Calculated properties

Crystal & Space group & Case & Method & Result \\
\hline
ScInO3 & R3c & gallium on the indium site (Ga_In), 1 in 8 & SevenNet-l3i5+D3(BJ) (machine-learned potential) & substitutional energy -0.36 eV \\
Li4ZnCd3As4 & P-43m & neutral vacant arsenic site (Va_As), 24-atom cell & GGA-PBE & calculated energy gap between occupied and unoccupied states 0.000 eV \\
HfTiSi4 & F222 & (110) surface plane, 6.3 Å film & GGA-PBEsol & electron affinity (EA) 4.06 eV \\
Ga4C3 & R-3m & - & PBE+D3 & calculated energy gap between occupied and unoccupied states 0.082 eV \\